SCAN predicts that WSiC₂ in P3m1 (remark: doubtful: it includes the strain energy of another functional's geometry) has an energy of formation of 0.31 eV per atom.

PBE+D3 predicts that Ag2SeP in R-3m has an energy of formation of 0.16 eV per atom.

MACE-MPA-0 (machine-learned potential) gives MnFePtNi₅ in P4/mmm an energy of formation of -0.14 eV per atom.

PET-OMat-S (machine-learned potential) predicts that BaTl2 in P6/mmm has an energy of formation of -0.37 eV per atom.

optB86b-vdW gives FePd₃Cu₃Al in P-4m2 (remark: doubtful: it includes the strain energy of another functional's geometry) an energy of formation of -0.22 eV per atom.

GGA-PBE predicts that MnIr₆Ni₅ in P4/mmm has an energy of formation of 0.00 eV per atom.

MACE-MPA-0 (machine-learned potential) gives Sc5GaN6 in P-3m1 an energy of formation of -1.64 eV per atom.

SevenNet-0 (machine-learned potential) gives Pb2HfTiO6 in I4mm an energy of formation of -2.47 eV per atom.

LDA predicts that MoReS₄ in P-6m2 (remark: doubtful: it includes the strain energy of another functional's geometry) has an energy of formation of -0.76 eV per atom.

r²SCAN gives Si₅C₃Ge₂ in Imm2 (remark: doubtful: it includes the strain energy of another functional's geometry) an energy of formation of 0.55 eV per atom.

PET-OMAD-S (machine-learned potential) predicts that Cd₂MgSe₃ in P3m1 has an energy of formation of -0.78 eV per atom.

LDA gives WPdGe in P-62m an energy of formation of 0.03 eV per atom.

GGA-PBE gives AgCuSn₂ in P-3m1 (remark: doubtful: it includes the strain energy of another functional's geometry) an energy of formation of 0.03 eV per atom.

PBE+U gives Co₂SbVO₆ in Cmcm an energy of formation of -1.80 eV per atom.

LDA predicts that CdZnTe₂ in R-3m has an energy of formation of -0.21 eV per atom.

LDA gives C₂GeSi₅ in Cm (remark: doubtful: it includes the strain energy of another functional's geometry) an energy of formation of 0.45 eV per atom.